DFT results

At the rev-vdW-DF2 level, Ni(tmeda)Cl₂* + Al(CH₃)₂Cl* → Ni(tmeda)Cl* + Al(CH₃)₂Cl₂* on the Al-terminated NiAl(100) surface (tmeda: tetramethylethylenediamine) (remark: the barrier may be far too high, as the path may not begin at the reactant's lowest pose) shows a nickel-chlorine distance in the activated complex (bond being broken) of 3.42 angstrom, a d(Cl–Al) at the transition state for the incipient bond of 3.66 angstrom, a modulus of the imaginary harmonic frequency of the transition structure on a rigid slab of 37 1/cm, a total net Bader charge of the adsorbed species in the TS geometry of -3.57 e and a ΔE_ZPE‡ for the forward reaction of -0.06 eV.